First-principles data

## TiNbAlC [P6₃mc]
WC results
DOS near EF (about ±0.4 eV): 0.354 states/eV per atom

## MnIrPt6 [I4/mmm], +2.4% biaxial strain in the (001) plane
r²SCAN results
DOS near EF (about ±0.4 eV): 1.004 states/eV per atom
maximum local spin moment: 4.289 Bohr magnetons
strain energy: 15.52 meV/atom
average in-plane stress (σxx + σyy)/2 (tensile > 0): 6.492 GPa

## paramontroseite VO₂ [Pnma], -2.4% biaxial strain in the (010) plane, other dimensions held
SOGGA11 results
DOS near EF (about ±0.4 eV): 0.570 states/eV per atom
spin polarisation near the Fermi level: 74.25 %
maximum local spin moment: 0.975 Bohr magnetons

## CGe₈Si₃ [P3m1]
SCAN results
DOS near EF (about ±0.4 eV): 0.086 states/eV per atom

## HfGa₁₂ [Fm-3m]
rSCAN results
DOS near EF (about ±0.4 eV): 0.377 states/eV per atom

## MnFePtNi [Pmmm], at 1.5 GPa
TPSS results
DOS near EF (about ±0.4 eV): 0.806 states/eV per atom
maximum local spin moment: 3.225 Bohr magnetons

## BaCaCu₄O₆ [Pmm2]
GGA-PBEsol results
DOS near EF (about ±0.4 eV): 0.296 states/eV per atom

## CaIrCoSi₂ [F222], F222 order
GGA-PBEsol results
DOS near EF (about ±0.4 eV): 0.418 states/eV per atom
total energy with respect to the I-4m2-ordered phase: -1.227 meV/atom

## Co2Ni9As [P4/mmm]
GGA-PBEsol results
DOS near EF (about ±0.4 eV): 1.286 states/eV per atom
spin polarisation near the Fermi level: -58.49 %
maximum local spin moment: 1.701 Bohr magnetons

## MgVO₃ [R-3], spins ferromagnetic
PBEsol+SOC results
DOS near EF (about ±0.4 eV): 0.503 states/eV per atom
maximum local spin moment: 0.962 Bohr magnetons
maximum on-site orbital magnetic moment (absolute value): 0.021 Bohr magnetons

## WHf₃S₄Se₄ [R3m]
EV93 results
DOS near EF (about ±0.4 eV): 0.381 states/eV per atom

## Al₃B₅N₅As₃ [P3m1]
N12-SX results
DOS near EF (about ±0.4 eV): 0.066 states/eV per atom

## NbW3Se7Te [P3m1], +3% uniaxial strain along [1-100]
GFN1-xTB (tight binding) results
DOS near EF (about ±0.4 eV): 0.356 states/eV per atom

## VSn3S7Se [P3m1]
GGA-PBEsol results
DOS near EF (about ±0.4 eV): 0.309 states/eV per atom
spin polarisation near the Fermi level: 70.85 %
maximum local spin moment: 1.667 Bohr magnetons

## CrRh₂Sn [I4/mmm]
MS0 results
DOS near EF (about ±0.4 eV): 0.341 states/eV per atom
maximum local spin moment: 2.901 Bohr magnetons

## Nb₁₀Ge₇ [P-31m]
LDA results
DOS near EF (about ±0.4 eV): 0.542 states/eV per atom

## IrPtCuAl₃ [Cmmm]
SG4 results
DOS near EF (about ±0.4 eV): 0.304 states/eV per atom

## NbW₂MoS₈ [P3m1]
N12 results
DOS near EF (about ±0.4 eV): 0.202 states/eV per atom

## Fe₅Sn₂Si [Cmmm]
GGA-PBEsol results
remark: not the ground state; doubtful: the average over energy may be far from the value at the Fermi level itself, and can even change the other way
DOS near EF (about ±0.4 eV): 1.029 states/eV per atom

## Ta₂MoAl₇Co [Cm]
HSE results
DOS near EF (about ±0.4 eV): 0.286 states/eV per atom

## In₅AlN₃Sb₃ [Amm2]
GGA-PBEsol results
DOS near EF (about ±0.4 eV): 0.309 states/eV per atom

## BaRuPtO₆ [P-31c]
TM results
DOS near EF (about ±0.4 eV): 0.356 states/eV per atom
spin polarisation near the Fermi level: 64.12 %
maximum local spin moment: 1.341 Bohr magnetons

## La₈Pt₂Se₂TeS₃ [C2/m], -1.5% biaxial strain in the (100) plane
r²SCAN results
DOS near EF (about ±0.4 eV): 0.618 states/eV per atom
strain energy: 6.781 meV/atom
average in-plane stress (σxx + σyy)/2 (tensile > 0): -2.741 GPa

## SrPtSn [P213]
LDA results
DOS near EF (about ±0.4 eV): 0.382 states/eV per atom